(2×1)-reconstructed Si(100) surface with one H per dimer atom, to which 5.1 HF per nm² are then added, recoil ejection of H from the surface, outward normal impulse on an outermost hydrogen atom bound to 1 surface silicon atom, recoil energy 4.345 eV, one trajectory in a 1.18 nm² simulation cell at 0 K; r²SCAN molecular dynamics; normal component of the H kinetic energy after 1.93 fs: 3.44 eV; normal component of the H kinetic energy after 4.25 fs: 1.94 eV; normal component of the H kinetic energy after 7.39 fs: 0.89 eV; normal component of the H kinetic energy after 12.28 fs: 0.41 eV; normal component of the H kinetic energy after 18.38 fs: 0.24 eV
amorphous HfO2 with 6.7 OH per nm², recoil ejection of H from the surface, kick along the outward normal to the H atom, which has 1 H-O bond to the surface and is outermost, 1.19 nm² cell at 0 K, one trajectory after a recoil of 6.176 eV; r²SCAN molecular dynamics (remark: a learned potential made the glass); normal component of the H kinetic energy after 1.64 fs: 4.39 eV; normal component of the H kinetic energy after 3.75 fs: 1.79 eV; normal component of the H kinetic energy after 7.9 fs: 0.36 eV; normal component of the H kinetic energy after 17.21 fs: 0.07 eV